## MgPd5Hg2 (I4/mmm)
r²SCAN results
elastic tensor component C33: 148.3 GPa
elastic tensor component C44: 76.49 GPa
Hill-averaged Poisson ratio: 0.371
longitudinal acoustic velocity (polycrystalline average): 3.925 km/s
polycrystalline transverse sound velocity: 1.777 km/s
elastic Debye temperature θD: 235.0 K

## MgSc2SiO6 (R-3)
PBEsol results
elastic tensor component C33: 252.3 GPa
elastic tensor component C44: 80.48 GPa
Hill-averaged Poisson ratio: 0.247
longitudinal acoustic velocity (polycrystalline average): 8.297 km/s
polycrystalline transverse sound velocity: 4.812 km/s
elastic Debye temperature θD: 741.6 K

## ScInS2 (R-3m)
PBEsol results
elastic tensor component C33: 110.8 GPa
elastic tensor component C44: 28.48 GPa
Hill-averaged Poisson ratio: 0.258
longitudinal acoustic velocity (polycrystalline average): 4.733 km/s
polycrystalline transverse sound velocity: 2.704 km/s
elastic Debye temperature θD: 321.1 K

## HfNbGaC (P-6m2)
HSE06 results
elastic tensor component C33: 276.2 GPa
elastic tensor component C44: 130.7 GPa
Hill-averaged Poisson ratio: 0.231
longitudinal acoustic velocity (polycrystalline average): 5.788 km/s
polycrystalline transverse sound velocity: 3.422 km/s
elastic Debye temperature θD: 456.0 K

## Rb2CdTiO4 (I-4)
r²SCAN results
elastic tensor component C33: 41.33 GPa
elastic tensor component C44: 18.66 GPa
Hill-averaged Poisson ratio: 0.360
longitudinal acoustic velocity (polycrystalline average): 3.898 km/s
polycrystalline transverse sound velocity: 1.825 km/s
elastic Debye temperature θD: 230.9 K

## CdZnSSe (P6_3mc)
PBEsol results
elastic tensor component C33: 109.7 GPa
elastic tensor component C44: 18.45 GPa
Hill-averaged Poisson ratio: 0.345
longitudinal acoustic velocity (polycrystalline average): 4.248 km/s
polycrystalline transverse sound velocity: 2.069 km/s
elastic Debye temperature θD: 241.3 K

## Ga3AlBSb5 (R3m)
PBEsol results
elastic tensor component C33: 125.4 GPa
elastic tensor component C44: 30.20 GPa
Hill-averaged Poisson ratio: 0.258
Vickers hardness predicted by an empirical model: 5.034 GPa
longitudinal acoustic velocity (polycrystalline average): 4.363 km/s
polycrystalline transverse sound velocity: 2.493 km/s

## Ba4Zn2Al (R-3m)
HSE06 results
elastic tensor component C33: 28.44 GPa
elastic tensor component C44: 10.66 GPa
Hill-averaged Poisson ratio: 0.222
longitudinal acoustic velocity (polycrystalline average): 2.638 km/s
polycrystalline transverse sound velocity: 1.578 km/s
elastic Debye temperature θD: 151.5 K

## Sc2OsNi (P4/mmm)
r²SCAN results
elastic tensor component C33: 234.7 GPa
elastic tensor component C44: 58.69 GPa
Hill-averaged Poisson ratio: 0.288
longitudinal acoustic velocity (polycrystalline average): 5.143 km/s
polycrystalline transverse sound velocity: 2.808 km/s
elastic Debye temperature θD: 369.5 K

## Sc3Pd2In4 (P-6)
PBEsol results
elastic tensor component C33: 116.8 GPa
elastic tensor component C44: 67.95 GPa
Hill-averaged Poisson ratio: 0.270
longitudinal acoustic velocity (polycrystalline average): 4.679 km/s
polycrystalline transverse sound velocity: 2.626 km/s
elastic Debye temperature θD: 321.2 K

## Al2Te3 (aluminum telluride) (I4_1md)
HSE06 results
elastic tensor component C33: 31.61 GPa
elastic tensor component C44: 14.23 GPa
Hill-averaged Poisson ratio: 0.244
longitudinal acoustic velocity (polycrystalline average): 3.002 km/s
polycrystalline transverse sound velocity: 1.747 km/s
elastic Debye temperature θD: 175.0 K

## BaPbF6 (barium hexafluoroplumbate) (R-3)
PBEsol results
elastic tensor component C33: 105.2 GPa
elastic tensor component C44: 15.23 GPa
longitudinal acoustic velocity (polycrystalline average): 3.227 km/s
polycrystalline transverse sound velocity: 1.878 km/s
elastic Debye temperature θD: 251.5 K

## In5PSb4 (I-4), at 3 GPa
r²SCAN results
elastic tensor component C33: 83.01 GPa
elastic tensor component C44: 33.47 GPa
Hill-averaged Poisson ratio: 0.321
longitudinal acoustic velocity (polycrystalline average): 4.039 km/s
polycrystalline transverse sound velocity: 2.075 km/s
elastic Debye temperature θD: 219.6 K

## TiNbBi (P4/nmm)
PBEsol results
elastic tensor component C33: 235.2 GPa
elastic tensor component C44: 73.73 GPa
Hill-averaged Poisson ratio: 0.270
longitudinal acoustic velocity (polycrystalline average): 4.749 km/s
polycrystalline transverse sound velocity: 2.667 km/s
elastic Debye temperature θD: 329.7 K

## La3Te4 (R-3m), using the La3Se4 cell parameters
r2SCAN+rVV10 results
elastic tensor component C33: 103.4 GPa
elastic tensor component C44: 36.84 GPa
Hill-averaged Poisson ratio: 0.380

## SNAS (Sr3Al3Si2NbO14)
r²SCAN results
elastic tensor component C33: 208.2 GPa
elastic tensor component C44: 64.48 GPa
Hill-averaged Poisson ratio: 0.276
longitudinal acoustic velocity (polycrystalline average): 6.719 km/s
polycrystalline transverse sound velocity: 3.738 km/s
elastic Debye temperature θD: 529.8 K

## SrCu2GeS4 (I-42m)
PBEsol results
elastic tensor component C33: 49.73 GPa
elastic tensor component C44: 22.25 GPa
Hill-averaged Poisson ratio: 0.362
longitudinal acoustic velocity (polycrystalline average): 4.464 km/s
polycrystalline transverse sound velocity: 2.078 km/s
elastic Debye temperature θD: 257.3 K

## VS2H (R3m), using the NbS2H cell parameters
HSE06+D3(BJ) results
elastic tensor component C33: 28.96 GPa
Hill-averaged Poisson ratio: 0.165

## RuTi4Al5 (P4/mmm)
PBEsol results
elastic tensor component C33: 158.0 GPa
elastic tensor component C44: 116.9 GPa
Hill-averaged Poisson ratio: 0.258
longitudinal acoustic velocity (polycrystalline average): 7.013 km/s
polycrystalline transverse sound velocity: 4.005 km/s
elastic Debye temperature θD: 532.5 K

## Ti5CoZn4 (P4/mmm)
PBEsol results
elastic tensor component C33: 145.0 GPa
elastic tensor component C44: 24.24 GPa
Hill-averaged Poisson ratio: 0.402
longitudinal acoustic velocity (polycrystalline average): 5.225 km/s
polycrystalline transverse sound velocity: 2.120 km/s
elastic Debye temperature θD: 293.5 K

## Pt5PbGe (P4/mmm)
HSE06 results
elastic tensor component C33: 274.6 GPa
elastic tensor component C44: 65.40 GPa
Hill-averaged Poisson ratio: 0.348
longitudinal acoustic velocity (polycrystalline average): 4.025 km/s
polycrystalline transverse sound velocity: 1.941 km/s
elastic Debye temperature θD: 254.1 K

## Cs2I3BrF2 (I4mm)
N12 results
elastic tensor component C33: 36.54 GPa
elastic tensor component C44: 0.35 GPa
Hill-averaged Poisson ratio: 0.380

## Sc4ZrFe5 (P4/mmm), under 6 GPa pressure
PBEsol results
elastic tensor component C33: 248.1 GPa
elastic tensor component C44: 49.72 GPa
maximum site-projected spin moment: 0.891 Bohr magnetons
Hill-averaged Poisson ratio: 0.325
longitudinal acoustic velocity (polycrystalline average): 5.973 km/s
polycrystalline transverse sound velocity: 3.038 km/s

## Sr2AuP (R3m), using the Ba2AuP cell parameters
PBEsol results
elastic tensor component C33: 30.27 GPa
elastic tensor component C44: 6.60 GPa
Hill-averaged Poisson ratio: 0.246

## Mg2Y3Sn (P-3m1)
r²SCAN results
elastic tensor component C33: 119.8 GPa
elastic tensor component C44: 26.65 GPa
Hill-averaged Poisson ratio: 0.260
longitudinal acoustic velocity (polycrystalline average): 4.573 km/s
polycrystalline transverse sound velocity: 2.603 km/s
elastic Debye temperature θD: 288.2 K

## Ba2SrTlO (P4/mmm)
LDA results
elastic tensor component C33: 80.96 GPa
elastic tensor component C44: 27.60 GPa
Hill-averaged Poisson ratio: 0.265
longitudinal acoustic velocity (polycrystalline average): 3.409 km/s
polycrystalline transverse sound velocity: 1.928 km/s
elastic Debye temperature θD: 207.5 K

## TaNb2WC4 (R3m)
r²SCAN results
elastic tensor component C33: 571.9 GPa
elastic tensor component C44: 247.8 GPa
Hill-averaged Poisson ratio: 0.236
longitudinal acoustic velocity (polycrystalline average): 7.393 km/s
polycrystalline transverse sound velocity: 4.343 km/s
elastic Debye temperature θD: 644.8 K

## Mg3BeN2O (P4/mmm)
r²SCAN results
elastic tensor component C33: 340.4 GPa
elastic tensor component C44: 48.94 GPa
Hill-averaged Poisson ratio: 0.260
longitudinal acoustic velocity (polycrystalline average): 9.075 km/s
polycrystalline transverse sound velocity: 5.170 km/s
elastic Debye temperature θD: 788.3 K

## LaSiNbO6 (P-31c)
PBEsol results
elastic tensor component C33: 194.6 GPa
elastic tensor component C44: 58.26 GPa
Hill-averaged Poisson ratio: 0.331
longitudinal acoustic velocity (polycrystalline average): 6.793 km/s
polycrystalline transverse sound velocity: 3.412 km/s
elastic Debye temperature θD: 491.4 K

## La2Ni3MnSi4 (P-4m2), on the lattice of La2Ni3MnGe4
PBEsol results
elastic tensor component C33: 144.8 GPa
elastic tensor component C44: 76.11 GPa
maximum site-projected spin moment: 2.660 Bohr magnetons
Hill-averaged Poisson ratio: 0.253
longitudinal acoustic velocity (polycrystalline average): 5.209 km/s
polycrystalline transverse sound velocity: 2.996 km/s

## Ca2ScAg4Ge3 (P-4m2), on the lattice of Ca2ScPd4Ge3
r²SCAN results
elastic tensor component C33: 163.1 GPa
elastic tensor component C44: 13.82 GPa
Hill-averaged Poisson ratio: 0.401
longitudinal acoustic velocity (polycrystalline average): 4.565 km/s
polycrystalline transverse sound velocity: 1.853 km/s
elastic Debye temperature θD: 232.8 K

## Hf3S (P6_322)
LDA results
elastic tensor component C33: 185.6 GPa
elastic tensor component C44: 48.58 GPa
Hill-averaged Poisson ratio: 0.361
longitudinal acoustic velocity (polycrystalline average): 4.160 km/s
polycrystalline transverse sound velocity: 1.940 km/s
elastic Debye temperature θD: 241.5 K